At the DD-r²SCANH level, ZnSiO3 (space group Ibam, orthorhombic) (uniaxially strained by -2% along [001]) shows a computed band gap of 7.85 eV.